DFT results

HSE06+D3 run on In2Ga2SSe3 [Pm], sheet, 2 layers finished: calculated band gap = 2.10 eV
r2SCAN run on monoclinic Ca2O2Cl3 [C2/m], (010)-oriented surface, film thickness 10.0 Å finished: calculated band gap = 0.00 eV
HSEsol run on monoclinic Sr2Ni2SnSi3 [Cm] finished: calculated band gap = 0.00 eV
r2SCAN+rVV10 run on TiVC [I-4m2], (100) surface, 4.1 Å film (remark: doubtful: the gap is so narrow that the bands may be crossed or inverted) finished: calculated band gap = 0.03 eV
HISS run on tetragonal Zr2TaGe2 [P4/mbm], (100)-oriented surface, film thickness 10.4 Å finished: calculated band gap = 0.00 eV
LDA run on rhombohedral Cs2Rb2HgBi2 [R-3m] finished: calculated band gap = 0.27 eV
HSE06 run on HfIn2, (010) film, about 14 Å thick, with Cd for the outermost In finished: calculated band gap = 0.00 eV
PBEsol+D3 run on GaSF [Pnnm], sheet, 1 layer finished: calculated band gap = 3.79 eV